Calculated properties

Task: estimate the r²SCAN+rVV10 result for one triplet O2 molecule in amorphous Ga2O3 (at one cell's lowest site, centred 2.59 Å from the nearest atom of the undisturbed glass, closest contact O to O 2.58 Å, at rest) (remark: a learned potential made the glass; the search can miss sites where the gas takes an electron or reacts).
Answer: total Bader charge of the molecule -0.07 e, retained fraction of the free molecule's spin moment, m/m_free 0.97, bond length of the molecule 1.226 angstrom, largest single-atom displacement of the glass network 0.17 angstrom and strain energy E_strain of the host glass 0.05 eV

Q: What does r²SCAN+rVV10 give for one N2 molecule in amorphous Sc2O3 (at one cell's bottleneck, in a ring of 4 Sc and 4 O atoms, centred 1.25 Å from the nearest atom of the undisturbed glass, closest contact N to O 2.25 Å, at the transition state) (remark: a learned potential made the glass; bonds of the glass change; for the intact gas, which may also react with the glass; one of the path's saddles is unconfirmed, so the barrier may be too low; a lower path may be missing)?
A: The total Bader charge of the molecule is -0.20 e, the bond length of the molecule is 1.123 angstrom, the largest single-atom displacement of the glass network is 1.68 angstrom, the strain energy E_strain of the host glass is 2.26 eV and the residual strain energy after gas removal is 1.20 eV.

Q: What does r²SCAN+rVV10 give for one N2 molecule in Al3O3N in non-crystalline form (at one cell's lowest site, centred 2.15 Å from the nearest atom of the undisturbed glass, closest contact N to Al 2.36 Å, at rest) (remark: a learned potential made the glass; for the intact gas, which may also react with the glass)?
A: The total Bader charge of the molecule is -0.19 e, the bond length of the molecule is 1.115 angstrom, the largest single-atom displacement of the glass network is 0.31 angstrom and the strain energy E_strain of the host glass is 0.46 eV.

Q: What does r²SCAN+rVV10 give for one N2 molecule in LaAlO3 in non-crystalline form (at one cell's bottleneck, in a ring of 5 Al and 5 O atoms, centred 1.68 Å from the nearest atom of the undisturbed glass, closest contact N to O 2.39 Å, at the transition state) (remark: a learned potential made the glass; bonds of the glass change)?
A: The total Bader charge of the molecule is -0.20 e, the bond length of the molecule is 1.120 angstrom, the largest single-atom displacement of the glass network is 0.97 angstrom and the strain energy E_strain of the host glass is 0.82 eV.

Q: What does r²SCAN+rVV10 give for one triplet O2 molecule in amorphous Y2O3 (at one cell's lowest site, centred 2.05 Å from the nearest atom of the undisturbed glass, closest contact O to O 2.58 Å, at rest) (remark: a learned potential made the glass; bonds of the glass change; the search can miss sites where the gas takes an electron or reacts; the gas is partly an ion, which semilocal DFT favours)?
A: The total Bader charge of the molecule is -0.39 e, the retained fraction of the free molecule's spin moment, m/m_free is 0.81, the bond length of the molecule is 1.261 angstrom, the largest single-atom displacement of the glass network is 1.23 angstrom, the strain energy E_strain of the host glass is 0.31 eV and the residual strain energy after gas removal is 0.19 eV.

Task: estimate the r²SCAN+rVV10 result for one N2 molecule in amorphous Zr2Al2O7 (at one cell's lowest site, centred 1.53 Å from the nearest atom of the undisturbed glass, closest contact N to O 2.24 Å, at rest) (remark: a learned potential made the glass; bonds of the glass change; for the intact gas, which may also react with the glass).
Answer: total Bader charge of the molecule -0.15 e, bond length of the molecule 1.114 angstrom, largest single-atom displacement of the glass network 1.46 angstrom, strain energy E_strain of the host glass 1.43 eV and residual strain energy after gas removal 0.91 eV

Q: What does r²SCAN+rVV10 give for one triplet O2 molecule in amorphous TiO2 (at one cell's bottleneck, centred 1.75 Å from the nearest atom of the undisturbed glass, closest contact O to O 2.00 Å, at the transition state) (remark: a learned potential made the glass; bonds of the glass change; the search can miss sites where the gas takes an electron or reacts; what the saddle joins is unconfirmed; the gas is partly an ion, which semilocal DFT favours; some of the gas's spin passes to the glass; a lower path may be missing; the top is approximate, as no saddle converged)?
A: The total Bader charge of the molecule is -0.37 e, the retained fraction of the free molecule's spin moment, m/m_free is 0.74, the bond length of the molecule is 1.260 angstrom, the largest single-atom displacement of the glass network is 1.23 angstrom and the strain energy E_strain of the host glass is 2.40 eV.

Q: What does r²SCAN+rVV10 give for one HF molecule in GeS2 in non-crystalline form (at one cell's bottleneck, centred 2.71 Å from the nearest atom of the undisturbed glass, closest contact H to S 2.42 Å, at the transition state) (remark: a learned potential made the glass)?
A: The total Bader charge of the molecule is -0.05 e, the bond length of the molecule is 0.939 angstrom, the largest single-atom displacement of the glass network is 0.38 angstrom and the strain energy E_strain of the host glass is 0.07 eV.